When Li2Ba2ZrSeS4 [C2/m] is calculated with LDA (remark: doubtful: it includes the strain energy of another functional's geometry), the mixing energy relative to Li2Ba2ZrS5 and Li2Ba2ZrSe5 in the C2/m structure is 6.225 meV/atom.